Calculated properties

formula, space group, system, theory, computed E_g^dir [eV]
HfSiO4 (hafnium(IV) silicate), "Pnc2, #30", cell parameters taken from SiGeO4, DD-PBE0, 7.619